First-principles data

According to r2SCAN0, RbLiCl2 (Cmcm) has a volume of 26.6 Å³ per atom.

At the r2SCAN level, Na2HgS2 (C2/m) shows a volume of 25.2 Å³ per atom.